DFT results

Within r²SCAN, a Ti(Al) center in platinum dialuminide (Fm-3m, cubic) is found to have a QTAIM atomic charge q(Ti) of 1.53 e, a μ(Ti) of 0 Bohr magnetons, a relaxation volume of 2.7 Å3, a nearest Ti–Pt separation of 2.55 Å and a nearest Ti–Al separation of 2.99 Å.
Substitutional Ge on the Al site at the Sb-core 30° Shockley partial in aluminum antimonide (F-43m, cubic) (Burgers vector 1/6⟨112⟩, line along ⟨110⟩, glide plane (111), core structure: glide set, with its core atoms paired along the line, one defect per 17.5 Å of line) was studied in dielectric-dependent r²SCAN hybrid on r²SCAN geometries (remark: the same calculation in r2SCAN missed its lab check in Si; the core shifts or is rebuilt, so it depends on the defects' spacing; includes the potential of a charged line, which depends on the cell), where its defect–dislocation binding energy at midgap EF, q = -1 at the core and q = +1 in the bulk, positive for attraction equals 0.36 eV.
the reaction Ru(C2H5)Cp(CO)2* + O* → Ru(C2H5)Cp(CO)* + CO2* on Ru(10-11) was studied in r²SCAN+rVV10//rev-vdW-DF2 (remark: the same calculation in rev-vdW-DF2 missed its lab check; the saddle is only one stage's, and another may be higher; the barrier may be far too high, as the path may not begin at the reactant's lowest pose; DFT didn't follow the whole path), where its ETS − EIS, with the reactants adsorbed separately as the initial state equals 1.76 eV.
an O vacancy with 2 H atoms added near the interface between orthorhombic Hf0.5Zr0.5O2(100) and amorphous Al2O3 (0.7 Å into the amorphous Al2O3 from interface 1) was studied in HISS (remark: one site in one model; the passivant doesn't stay bonded at the defect; the same calculation in HSE06 missed its lab check), where its (+4/+2) charge transition level above the VBM of orthorhombic Hf0.5Zr0.5O2 equals 3.21 eV.
The band of the O-H stretch of hydrogen-bonded OH bonded to two Hf (2 modes per cell) at the reacting site before the step O-H* + Si(nPr)Cl3 → O-Si(nPr)Cl2* + HCl on hydroxylated monoclinic HfO2(-111), with 2.3 terminal OH and 2.3 bridging OH per nm² (1.3 nm² cell) was studied in r²SCAN+rVV10, where its bond length averaged over the stretching bonds equals 0.997 Å, its bond-parallel Cartesian force constant k∥ between the two bonded atoms equals 34.0 eV/Å² and its HB length (H...O) equals 1.73 Å.
the gas-phase protolysis WOF3I + HI → WOF2I2 + HF was studied in transition-state theory with Eckart tunneling on PW6B95-D3(BJ)//ωB97X-D3(BJ) (remark: the same calculation in ωB97M-V missed its lab check on rates), where its log10(k∞/cm³ molecule⁻¹ s⁻¹) at 100 °C equals -21.2, its log10(k∞/cm³ molecule⁻¹ s⁻¹) at 200 °C equals -19.7, its log10(k∞/cm³ molecule⁻¹ s⁻¹) at 300 °C equals -18.6 and its log10(k∞/cm³ molecule⁻¹ s⁻¹) at 400 °C equals -17.9.
the reaction Al(C2H5)(EtCp)* → Al(C2H5)* + (EtCp)* on Al-terminated Ni2Al3(10-11) was studied in r²SCAN+rVV10//rev-vdW-DF2 (remark: this method puts whole depositions too far uphill; an adsorbate's ring lies on the surface, and has nearly left its metal), where its energy of reaction with all species adsorbed separately equals -0.65 eV.
Within r²SCAN+rVV10//rev-vdW-DF2, the reaction HF* → F* + H* on Al/Ru-terminated RuAl(110) (remark: not checked against measurements; the slab's lower magnetic state isn't used) is found to have an energy of reaction with all species adsorbed separately of -1.37 eV.
A surface O atom (bonded to 2 Ta, and to Hf of the adsorbate; 1.9 Å below the adsorbate-free surface's top heavy atom; one of 2 alike) beside the adsorbed product of the step O-Hf(C5H5)(NMe2)2* + H2O → O-Hf(C5H5)(NMe2)(OH)* + HNMe2 (earlier: HfCp(NMe2)3 binds at O-H and loses NMe2 as HNMe2) on amorphous Ta2O5 surface with OH at an areal density of 4.7 nm⁻² (coverage 0.79 per nm²) was studied in PBEsol ΔSCF on r²SCAN+rVV10 geometries (remark: its lab check passed, but had no case like this; one small patch, and a learned potential made the glass; the surface is metastable, as it has a lower form; the product may have lower forms), where its binding energy Eb of the oxygen 1s level with respect to the vacuum level of the surface without adsorbates (calibrated to one measured line) equals 535.46 eV and its O 1s binding energy shift relative to the substrate peak equals 0.12 eV.
the reaction CH4* → CH3* + H* on Si-terminated IrSi(011) (axes b < a < c) precovered with 10.2 F per nm² (1.57 nm² cell) was studied in rev-vdW-DF2 (remark: this method missed its lab check on clean surfaces' barriers; the surface itself rearranges; the layer rearranges into a lower form than its reference; an adsorbed state may be short-lived; the layer has a lower arrangement that the search missed; the search may have missed a lower arrangement of the layer; may include a further rebuilding of the surface; the products may have a lower form, or attract; a reactant or product has no intact minimum), where its reverse activation barrier from the separately adsorbed products equals 0.43 eV.
Within r²SCAN ΔSCF on r²SCAN+rVV10 geometries, an O atom (in a molecule with no bond to the surface; bonded to C and Si; one of 3 alike) of intact adsorbed (3-aminopropyl)triethoxysilane on hydroxylated α-Al2O3(0001) slab carrying 15.3 bridging OH groups per square nanometer of surface (coverage 0.73 per nm²) (remark: not checked against measurements) is found to have a core-level O 1s binding-energy shift (relative to O bonded to C and Si in gaseous APTES) of -0.11 eV, an initial-state part of the O 1s shift (relative to O bonded to C and Si in gaseous APTES) of 0.55 eV and a final-state (screening) part of the O 1s shift (relative to O bonded to C and Si in gaseous APTES) of -0.66 eV.
Within HSE06, In(Zn)-N(O) in wurtzite zinc oxide (charge +1, spin 1/2, about C1 symmetry, nucleus: O with 4 Zn at 1.96 to 2.05 Å, 3.19 Å from the atom with the most spin) is found to have a ¹⁷O A-tensor eigenvalue of smallest magnitude of 0.12 MHz, a ¹⁷O HFC principal value Aii (second largest in magnitude) of 0.15 MHz, a largest-magnitude principal value of the ¹⁷O hyperfine tensor of -23.2 MHz and a core contribution to the ¹⁷O Fermi contact term of 6.63 MHz.
polar orthorhombic (Pca21) ZrO2 with N on 3.12% of the anion sites and compensating vacancies on 1.56% of the O sites ((111) film at 0% biaxial strain, Zr32O61N2 cell, uniform polarization reversal with oxygen crossing the cation planes, through Pbcm) was studied in LDA (remark: the same calculation in r2SCAN+rVV10 missed its lab check; real films switch at far lower fields), where its intrinsic switching field from the maximum slope of the energy path, forward equals 16.3 MV/cm and its intrinsic coercive field from the maximum slope of the switching path, backward equals 15.9 MV/cm.
Within GGA-PBEsol, the band of the Ge-H stretch of GeH bonded to three Si (one mode per cell) at the reacting site before the step Si-H* + Hf(NEtMe)4 → Si-Hf(NEtMe)3* + HNEtMe on Si0.5Ge0.5(100)-(2×1), with one H on each dimer atom (1.2 nm² cell) (remark: one random arrangement of the alloy) is found to have a bond length averaged over the stretching bonds of 1.547 Å.
An O atom (bonded to 2 In and 1 Ga; 2.72 Å from the defect) at interstitial H (charge +1; as a hydroxyl; nearest metals Ga at 2.4 Å, In at 2.6 Å, In at 2.7 Å, In at 3.4 Å and In at 3.6 Å) in amorphous ternary oxide containing indium and gallium in a mole ratio of 3 to 1 was studied in r²SCAN (remark: such values missed their lab check; a learned potential made the glass), where its C_Q (e²qQ/h) of ¹⁷O equals 4.38 MHz and its EFG asymmetry parameter η equals 0.56.
A Zn atom (bonded to 4 O at 1.86 to 2.06 Å) in amorphous ternary oxide containing gallium and zinc in a mole ratio of 5 to 1 (defect-free, quenched sample 4) was studied in r²SCAN (remark: such values missed their lab check; a learned potential made the glass), where its ⁶⁷Zn quadrupole coupling C_Q (eQV_zz/h) equals -28.6 MHz and its EFG asymmetry parameter η equals 0.14.